Relaxed structures from a DFT study of the reaction SiH2Cl2(g) + NH2* → NH(SiH2Cl)* + HCl(g) (exchange with a surface group; the two bonds swap partners) at a surface In atom on otherwise H-covered InN(0001)

They can include metastable forms and reference structures, such as a clean host or a free molecule. Learned potentials proposed many of the starting structures, and made any amorphous part.

A slab (B3ClF9H20In48N49Si), relaxed in r2SCAN+rVV10 with the first 45 atoms held:
131
Lattice="12.2549 0 0 -6.1275 10.6131 0 0 0 27.5" pbc="T T F"
F 3.507 1.156 6
F 9.5 2.459 6
F -0.753 3.46 6
F -2.62 4.693 6
F 3.373 5.997 6
F 5.375 6.998 6
F 3.507 8.231 6
F -2.754 9.535 6
F -0.753 10.536 6
B 4.085 0 6.457
B -2.042 3.538 6.457
B 4.085 7.075 6.457
H 10.213 0 6.987
H 1.021 1.769 6.987
H 7.149 1.769 6.987
H 4.085 3.538 6.987
H 1.021 5.307 6.987
H 7.149 5.307 6.987
H -2.043 7.075 6.987
H -5.106 8.844 6.987
H 1.021 8.844 6.987
N 4.085 0 7.997
N 10.213 0 7.997
N 1.021 1.769 7.997
N 7.149 1.769 7.997
N -2.042 3.538 7.997
N 4.085 3.538 7.997
N 1.021 5.307 7.997
N 7.149 5.307 7.997
N -2.043 7.075 7.997
N 4.085 7.075 7.997
N -5.106 8.844 7.997
N 1.021 8.844 7.997
In 2.042 0 8.685
In 8.17 0 8.685
In -1.021 1.769 8.685
In 5.106 1.769 8.685
In 2.042 3.538 8.685
In 8.17 3.538 8.685
In -1.021 5.307 8.685
In 5.106 5.307 8.685
In -4.085 7.075 8.685
In 2.042 7.075 8.685
In -1.021 8.844 8.685
In 5.106 8.844 8.685
N -1.02 1.766 10.846
N 5.107 1.773 10.845
N 2.044 3.536 10.829
N 8.166 3.539 10.848
N -1.022 5.314 10.847
N 5.106 5.302 10.849
N -4.084 7.078 10.827
N 2.04 7.078 10.847
N -1.02 8.84 10.842
N 5.111 8.845 10.848
N -4.089 10.61 10.842
N 2.04 10.611 10.826
In 1.024 1.764 11.545
In 7.149 1.766 11.545
In 1.021 5.306 11.54
In 7.15 5.312 11.545
In -2.043 10.611 11.548
In 4.081 10.611 11.542
In -2.041 3.539 11.552
In 4.084 3.536 11.554
In -2.045 7.081 11.554
In 4.086 7.076 11.556
In -5.102 8.844 11.555
In 1.017 8.846 11.551
N 1.028 1.764 13.689
N 7.155 1.756 13.691
N -2.039 3.541 13.737
N 4.077 3.53 13.708
N 1.024 5.301 13.686
N 7.154 5.322 13.694
N -2.054 7.087 13.702
N 4.086 7.076 13.744
N -5.092 8.841 13.702
N 1.014 8.854 13.697
N -2.044 10.61 13.719
N 4.073 10.608 13.687
In 2.031 0.001 14.423
In 11.25 1.736 14.381
In 5.121 1.769 14.397
In 2.027 3.532 14.426
In 8.136 3.538 14.38
In -1.007 5.345 14.388
In 5.124 5.279 14.39
In 2.005 7.079 14.388
In -1.017 8.835 14.427
In 5.13 8.876 14.392
In 2.043 10.607 14.445
In -4.084 7.079 14.46
N 11.243 1.731 16.548
N 8.138 3.549 16.547
N 2.018 0.005 16.58
N 5.147 1.779 16.558
N 2.017 3.532 16.551
N -1.002 5.346 16.561
N 5.128 5.281 16.578
N -4.086 7.076 16.586
N 2.002 7.074 16.559
N -1.011 8.829 16.583
N 5.128 8.877 16.562
N 2.048 10.602 16.566
In -2.037 3.538 16.876
In 4.08 7.085 16.896
In 4.085 0.009 17.086
In 4.064 3.516 17.254
In 7.183 1.749 17.371
In 1.021 1.777 17.396
In 1.028 5.29 17.38
In 7.173 5.326 17.41
In -2.061 7.086 17.408
In -5.092 8.835 17.41
In 1.024 8.865 17.405
In 4.062 10.611 17.4
H 10.24 0.002 19.129
H 0.898 1.8 19.125
H 7.21 1.814 19.1
H 7.12 5.239 19.139
H 1.073 5.259 19.118
H -2.016 7.047 19.139
H 1.069 8.796 19.134
H 7.111 8.842 19.14
N 3.745 3.33 19.338
H 2.793 3.638 19.519
Cl 4.103 0.116 19.722
Si 4.249 2.198 20.456
H 5.682 2.224 20.777
H 3.38 2.101 21.646

A slab (B3Cl2F9H21In48N49Si), relaxed in r2SCAN+rVV10 with the first 45 atoms held:
133
Lattice="12.2549 0 0 -6.1275 10.6131 0 0 0 30" pbc="T T F"
F 3.507 1.156 6
F 9.5 2.459 6
F -0.753 3.46 6
F -2.62 4.693 6
F 3.373 5.997 6
F 5.375 6.998 6
F 3.507 8.231 6
F -2.754 9.535 6
F -0.753 10.536 6
B 4.085 0 6.457
B -2.042 3.538 6.457
B 4.085 7.075 6.457
H 10.213 0 6.987
H 1.021 1.769 6.987
H 7.149 1.769 6.987
H 4.085 3.538 6.987
H 1.021 5.307 6.987
H 7.149 5.307 6.987
H -2.043 7.075 6.987
H -5.106 8.844 6.987
H 1.021 8.844 6.987
N 4.085 0 7.997
N 10.213 0 7.997
N 1.021 1.769 7.997
N 7.149 1.769 7.997
N -2.042 3.538 7.997
N 4.085 3.538 7.997
N 1.021 5.307 7.997
N 7.149 5.307 7.997
N -2.043 7.075 7.997
N 4.085 7.075 7.997
N -5.106 8.844 7.997
N 1.021 8.844 7.997
In 2.042 0 8.685
In 8.17 0 8.685
In -1.021 1.769 8.685
In 5.106 1.769 8.685
In 2.042 3.538 8.685
In 8.17 3.538 8.685
In -1.021 5.307 8.685
In 5.106 5.307 8.685
In -4.085 7.075 8.685
In 2.042 7.075 8.685
In -1.021 8.844 8.685
In 5.106 8.844 8.685
N 5.11 1.775 10.846
N 11.231 1.766 10.85
N 2.037 3.538 10.827
N 8.171 3.554 10.844
N 5.109 5.307 10.845
N -4.082 7.076 10.834
N -1.018 8.831 10.836
N 5.112 8.839 10.848
N -4.101 10.609 10.837
N 2.046 10.596 10.822
N -1.021 5.32 10.852
N 2.04 7.08 10.853
In 1.022 1.765 11.546
In 7.169 1.766 11.511
In 4.079 3.546 11.539
In 1.022 5.31 11.549
In -2.05 10.599 11.518
In 4.085 10.603 11.544
In -2.038 3.545 11.555
In 7.144 5.316 11.559
In -2.045 7.085 11.572
In 4.086 7.073 11.566
In -5.104 8.842 11.564
In 1.01 8.843 11.566
N 7.201 1.754 13.644
N 1.027 1.766 13.693
N 4.066 3.538 13.687
N -2.035 3.553 13.745
N 1.029 5.306 13.7
N 7.133 5.321 13.715
N -2.052 7.102 13.727
N -5.094 8.838 13.711
N 0.993 8.854 13.717
N -2.059 10.595 13.671
N 4.081 10.592 13.691
N 4.087 7.064 13.754
In 5.142 1.752 14.265
In 2.04 0.001 14.425
In 11.244 1.732 14.369
In 2.028 3.532 14.425
In 8.135 3.538 14.376
In 5.104 5.265 14.433
In -1.001 5.358 14.396
In 2.011 7.089 14.406
In 5.13 8.857 14.415
In 2.048 10.604 14.436
In 8.166 7.076 14.47
In -1.038 8.868 14.477
N 5.234 1.76 16.358
N 11.223 1.731 16.538
N 2.018 0.018 16.573
N 2.018 3.524 16.572
N 8.152 3.558 16.55
N 5.077 5.216 16.647
N -0.99 5.366 16.579
N 1.999 7.094 16.569
N 8.156 7.061 16.601
N 5.13 8.845 16.579
N -1.06 8.901 16.648
N 2.063 10.594 16.562
In -2.027 3.555 16.869
In 4.071 7.061 16.999
In 4.078 0.138 17.194
In 4.068 3.35 17.19
In 7.182 1.748 17.304
In 0.986 1.763 17.374
In 1.044 5.305 17.376
In 7.157 5.31 17.416
In -2.071 7.111 17.423
In -5.083 8.844 17.398
In 1.007 8.879 17.406
In 4.068 10.595 17.389
N 3.909 1.726 18.809
H 7.006 1.814 19.042
H 10.249 0.009 19.123
H 0.881 1.843 19.113
H 1.137 5.333 19.122
H -5.074 8.898 19.135
H 1.021 8.856 19.143
H 7.068 5.223 19.15
H -2.031 7.025 19.157
H 3.119 1.707 19.45
H 4.756 1.731 19.377
H 3.63 4.51 19.524
Cl 4.081 7.33 19.822
Si 3.646 5.468 20.646
H 2.38 5.589 21.376
Cl 5.141 4.954 21.914

A slab (B3Cl2F9H21In48N49Si), relaxed in r2SCAN+rVV10 with the first 45 atoms held:
133
Lattice="12.2549 0 0 -6.1275 10.6131 0 0 0 30" pbc="T T F"
F 3.507 1.156 6
F 9.5 2.459 6
F -0.753 3.46 6
F -2.62 4.693 6
F 3.373 5.997 6
F 5.375 6.998 6
F 3.507 8.231 6
F -2.754 9.535 6
F -0.753 10.536 6
B 4.085 0 6.457
B -2.042 3.538 6.457
B 4.085 7.075 6.457
H 10.213 0 6.987
H 1.021 1.769 6.987
H 7.149 1.769 6.987
H 4.085 3.538 6.987
H 1.021 5.307 6.987
H 7.149 5.307 6.987
H -2.043 7.075 6.987
H -5.106 8.844 6.987
H 1.021 8.844 6.987
N 4.085 0 7.997
N 10.213 0 7.997
N 1.021 1.769 7.997
N 7.149 1.769 7.997
N -2.042 3.538 7.997
N 4.085 3.538 7.997
N 1.021 5.307 7.997
N 7.149 5.307 7.997
N -2.043 7.075 7.997
N 4.085 7.075 7.997
N -5.106 8.844 7.997
N 1.021 8.844 7.997
In 2.042 0 8.685
In 8.17 0 8.685
In -1.021 1.769 8.685
In 5.106 1.769 8.685
In 2.042 3.538 8.685
In 8.17 3.538 8.685
In -1.021 5.307 8.685
In 5.106 5.307 8.685
In -4.085 7.075 8.685
In 2.042 7.075 8.685
In -1.021 8.844 8.685
In 5.106 8.844 8.685
N 5.11 1.775 10.847
N 11.231 1.765 10.849
N 2.038 3.538 10.826
N 8.17 3.553 10.844
N 5.108 5.308 10.845
N -4.083 7.076 10.834
N -1.016 8.832 10.836
N 5.111 8.838 10.849
N -4.101 10.608 10.837
N 2.044 10.596 10.822
N -1.02 5.32 10.852
N 2.041 7.079 10.852
In 1.023 1.766 11.546
In 7.168 1.765 11.513
In 4.081 3.546 11.542
In -2.05 10.6 11.52
In 4.085 10.603 11.545
In -2.039 3.545 11.554
In 1.023 5.309 11.55
In 7.143 5.315 11.561
In -2.046 7.086 11.571
In 4.085 7.072 11.572
In 1.01 8.842 11.568
In 7.149 8.841 11.565
N 7.2 1.753 13.645
N 1.029 1.768 13.69
N 4.067 3.54 13.69
N -2.037 3.553 13.74
N 1.03 5.304 13.701
N 7.13 5.32 13.717
N -2.054 7.106 13.724
N -5.097 8.838 13.712
N 0.997 8.85 13.72
N -2.056 10.595 13.672
N 4.081 10.593 13.69
N 4.088 7.062 13.761
In 5.141 1.754 14.27
In 2.04 0.001 14.421
In 11.246 1.734 14.364
In 2.03 3.531 14.432
In 8.134 3.538 14.376
In 5.105 5.262 14.446
In -1.004 5.359 14.39
In 2.011 7.084 14.413
In 5.129 8.86 14.421
In 2.048 10.604 14.437
In 8.165 7.076 14.47
In -1.036 8.868 14.477
N 5.231 1.767 16.362
N 11.228 1.737 16.53
N 2.019 0.019 16.567
N 2.021 3.522 16.578
N 8.15 3.555 16.551
N -1 5.369 16.567
N 1.999 7.084 16.581
N 8.154 7.063 16.6
N 5.126 8.849 16.587
N -1.055 8.902 16.649
N 2.063 10.591 16.565
N 5.08 5.215 16.666
In -2.028 3.556 16.864
In 4.071 7.06 17.001
In 4.078 0.138 17.188
In 4.066 3.352 17.217
In 7.18 1.747 17.304
In 0.986 1.762 17.378
In 1.031 5.294 17.38
In 7.162 5.309 17.427
In -2.071 7.111 17.42
In -5.079 8.849 17.393
In 1.009 8.877 17.407
In 4.069 10.607 17.39
N 3.908 1.707 18.81
H 7.001 1.804 19.044
H 10.244 0.092 19.122
H 0.87 1.813 19.116
H 1.023 5.299 19.119
H 1.043 8.836 19.149
H -5.06 8.909 19.132
H 7.123 5.223 19.163
H -2.03 7.039 19.156
H 3.116 1.691 19.448
H 4.753 1.713 19.38
Cl 4.302 7.573 19.816
Cl 3.642 4.427 20.664
H 1.792 6.655 20.929
Si 3.218 6.369 21.115
H 3.744 6.676 22.455

A slab (B3Cl2F9H21In48N49Si), relaxed in r2SCAN+rVV10 with the first 45 atoms held:
133
Lattice="12.2549 0 0 -6.1275 10.6131 0 0 0 30" pbc="T T F"
F 3.507 1.156 6
F 9.5 2.459 6
F -0.753 3.46 6
F -2.62 4.693 6
F 3.373 5.997 6
F 5.375 6.998 6
F 3.507 8.231 6
F -2.754 9.535 6
F -0.753 10.536 6
B 4.085 0 6.457
B -2.042 3.538 6.457
B 4.085 7.075 6.457
H 10.213 0 6.987
H 1.021 1.769 6.987
H 7.149 1.769 6.987
H 4.085 3.538 6.987
H 1.021 5.307 6.987
H 7.149 5.307 6.987
H -2.043 7.075 6.987
H -5.106 8.844 6.987
H 1.021 8.844 6.987
N 4.085 0 7.997
N 10.213 0 7.997
N 1.021 1.769 7.997
N 7.149 1.769 7.997
N -2.042 3.538 7.997
N 4.085 3.538 7.997
N 1.021 5.307 7.997
N 7.149 5.307 7.997
N -2.043 7.075 7.997
N 4.085 7.075 7.997
N -5.106 8.844 7.997
N 1.021 8.844 7.997
In 2.042 0 8.685
In 8.17 0 8.685
In -1.021 1.769 8.685
In 5.106 1.769 8.685
In 2.042 3.538 8.685
In 8.17 3.538 8.685
In -1.021 5.307 8.685
In 5.106 5.307 8.685
In -4.085 7.075 8.685
In 2.042 7.075 8.685
In -1.021 8.844 8.685
In 5.106 8.844 8.685
N 5.111 1.774 10.846
N 11.231 1.766 10.85
N 2.037 3.538 10.827
N 8.172 3.554 10.844
N 5.109 5.307 10.845
N -4.082 7.076 10.834
N -1.017 8.831 10.836
N 5.113 8.84 10.848
N -4.101 10.609 10.836
N 2.046 10.596 10.822
N -1.02 5.32 10.852
N 2.04 7.08 10.853
In 1.022 1.765 11.546
In 7.17 1.766 11.511
In 4.08 3.546 11.539
In 1.022 5.31 11.549
In -2.05 10.599 11.518
In 4.086 10.603 11.544
In -2.038 3.546 11.556
In 7.144 5.316 11.559
In -2.045 7.085 11.573
In 4.086 7.074 11.566
In -5.104 8.841 11.564
In 1.01 8.843 11.566
N 7.203 1.755 13.644
N 1.027 1.766 13.692
N 4.067 3.538 13.687
N -2.034 3.554 13.746
N 1.03 5.307 13.7
N 7.134 5.321 13.715
N -2.051 7.102 13.728
N -5.093 8.838 13.711
N 0.994 8.854 13.718
N -2.058 10.595 13.671
N 4.082 10.592 13.691
N 4.087 7.064 13.754
In 5.143 1.752 14.265
In 2.04 0.001 14.425
In 11.244 1.732 14.37
In 2.028 3.531 14.424
In 8.136 3.539 14.377
In 5.104 5.265 14.433
In -0.999 5.358 14.399
In 2.012 7.089 14.408
In 5.131 8.857 14.415
In 2.049 10.604 14.436
In 8.167 7.076 14.471
In -1.038 8.868 14.477
N 5.236 1.759 16.359
N 11.223 1.732 16.538
N 2.018 0.018 16.571
N 2.02 3.522 16.57
N 8.153 3.56 16.552
N 5.076 5.217 16.647
N -0.986 5.366 16.583
N 2 7.094 16.57
N 8.156 7.06 16.602
N 5.132 8.846 16.578
N -1.06 8.901 16.648
N 2.064 10.594 16.563
In -2.026 3.556 16.872
In 4.073 7.063 17
In 4.078 0.138 17.194
In 4.068 3.35 17.187
In 7.184 1.748 17.306
In 0.987 1.763 17.373
In 1.049 5.303 17.38
In 7.155 5.311 17.418
In -2.07 7.111 17.424
In -5.081 8.845 17.398
In 1.008 8.88 17.406
In 4.069 10.596 17.389
N 3.909 1.725 18.808
H 7.007 1.817 19.044
H 10.251 0.005 19.123
H 0.878 1.836 19.112
H 1.164 5.322 19.125
H -5.067 8.903 19.135
H 1.019 8.855 19.144
H 7.061 5.226 19.152
H -2.033 7.023 19.158
H 3.118 1.706 19.449
H 4.756 1.727 19.376
H 3.732 4.528 19.54
Cl 4.084 7.364 19.819
Si 3.714 5.494 20.655
H 2.442 5.576 21.378
Cl 5.218 5.047 21.935

A slab (B3ClF9H20In48N49Si), relaxed in r2SCAN+rVV10 with the first 45 atoms held:
131
Lattice="12.2549 0 0 -6.1275 10.6131 0 0 0 30" pbc="T T F"
F 3.507 1.156 6
F 9.5 2.459 6
F -0.753 3.46 6
F -2.62 4.693 6
F 3.373 5.997 6
F 5.375 6.998 6
F 3.507 8.231 6
F -2.754 9.535 6
F -0.753 10.536 6
B 4.085 0 6.457
B -2.042 3.538 6.457
B 4.085 7.075 6.457
H 10.213 0 6.987
H 1.021 1.769 6.987
H 7.149 1.769 6.987
H 4.085 3.538 6.987
H 1.021 5.307 6.987
H 7.149 5.307 6.987
H -2.043 7.075 6.987
H -5.106 8.844 6.987
H 1.021 8.844 6.987
N 4.085 0 7.997
N 10.213 0 7.997
N 1.021 1.769 7.997
N 7.149 1.769 7.997
N -2.042 3.538 7.997
N 4.085 3.538 7.997
N 1.021 5.307 7.997
N 7.149 5.307 7.997
N -2.043 7.075 7.997
N 4.085 7.075 7.997
N -5.106 8.844 7.997
N 1.021 8.844 7.997
In 2.042 0 8.685
In 8.17 0 8.685
In -1.021 1.769 8.685
In 5.106 1.769 8.685
In 2.042 3.538 8.685
In 8.17 3.538 8.685
In -1.021 5.307 8.685
In 5.106 5.307 8.685
In -4.085 7.075 8.685
In 2.042 7.075 8.685
In -1.021 8.844 8.685
In 5.106 8.844 8.685
N -1.019 1.766 10.846
N 5.108 1.773 10.845
N 2.044 3.536 10.829
N 8.166 3.539 10.847
N -1.022 5.314 10.846
N 5.107 5.302 10.849
N -4.084 7.077 10.827
N 2.04 7.078 10.847
N -1.02 8.84 10.842
N 5.111 8.845 10.847
N -4.089 10.61 10.841
N 2.041 10.611 10.826
In 1.024 1.765 11.546
In 7.149 1.766 11.546
In 1.022 5.306 11.541
In 7.15 5.312 11.547
In -2.043 10.611 11.548
In 4.082 10.611 11.542
In -2.041 3.539 11.552
In 4.084 3.535 11.555
In -2.045 7.081 11.554
In 4.086 7.076 11.556
In -5.102 8.844 11.555
In 1.017 8.846 11.551
N 1.028 1.764 13.69
N 7.155 1.756 13.692
N -2.039 3.541 13.736
N 4.077 3.531 13.708
N 1.024 5.301 13.687
N 7.154 5.322 13.695
N -2.053 7.087 13.701
N 4.086 7.076 13.744
N -5.092 8.841 13.702
N 1.015 8.854 13.697
N -2.044 10.61 13.718
N 4.073 10.608 13.686
In 2.032 0 14.424
In 11.25 1.735 14.381
In 5.121 1.77 14.398
In 2.028 3.533 14.428
In 8.136 3.538 14.382
In -1.007 5.344 14.388
In 5.124 5.279 14.392
In 2.006 7.079 14.389
In -1.016 8.835 14.427
In 5.13 8.875 14.393
In 2.044 10.607 14.445
In -4.083 7.079 14.461
N 11.244 1.731 16.547
N 8.138 3.546 16.549
N 2.019 0.005 16.58
N 5.146 1.78 16.557
N 2.018 3.532 16.553
N -1.002 5.346 16.561
N 5.129 5.28 16.582
N -4.085 7.077 16.585
N 2.003 7.074 16.559
N -1.01 8.828 16.582
N 5.13 8.876 16.562
N 2.049 10.601 16.567
In -2.036 3.539 16.878
In 4.08 7.085 16.898
In 4.087 0.008 17.086
In 4.064 3.516 17.259
In 7.182 1.747 17.373
In 1.022 1.776 17.396
In 1.029 5.291 17.381
In 7.176 5.326 17.411
In -2.06 7.086 17.408
In -5.091 8.834 17.411
In 1.025 8.865 17.407
In 4.063 10.611 17.4
H 10.243 0.001 19.13
H 0.898 1.8 19.125
H 7.189 1.807 19.102
H 7.139 5.248 19.14
H 1.071 5.267 19.119
H -2.016 7.045 19.139
H 1.058 8.802 19.136
H 7.111 8.843 19.141
N 3.741 3.325 19.344
H 2.783 3.619 19.515
Cl 4.123 0.114 19.721
Si 4.249 2.195 20.461
H 5.68 2.239 20.792
H 3.376 2.08 21.647
